CoFe (Cmmm), +0.75% uniaxial strain along [001] / rSCAN / magnetic moment: 2.29 μB/atom [expt.: unstrained CoFe (CsCl type (B2), Pm-3m): saturation moment per atom 2.35 μB (atomically ordered)]
Sc2CuS3Se (P-6m2), +1.5% axial strain in the [11-20] direction / PBEsol / magnetic moment: 0.00 μB/atom
layered perovskite Sr2MoO4 (I4/mmm), same cell size and shape as Sr2SnO4 / LDA / magnetic moment: 0.14 μB/atom
Ba3ZrOsO7 (I4mm) / r2SCAN+rVV10 / magnetic moment: 0.16 μB/atom
V3Co2Si (Fd-3m) / PBE / magnetic moment: 0.00 μB/atom
MnTiO3-II, 8 GPa / BLYP / magnetic moment: 0.00 μB/atom
SrFe3NiB (P6/mmm) / PBE / magnetic moment: 1.14 μB/atom
HfZrNiSi4 (Cmcm) / PBE / magnetic moment: 0.00 μB/atom
KTiH3 (Pm-3m) / PBE (remark: not the ground state) / magnetic moment: 0.00 μB/atom
V2S2SeTe (P3m1) / PBE / magnetic moment: 0.29 μB/atom
K2FeC2O6 (Fdd2) / PBE+U / magnetic moment: 0.00 μB/atom
MnCoPd2 (Pmmm), +1% uniaxial deformation along [001], cell otherwise fixed / AM05 / magnetic moment: 1.56 μB/atom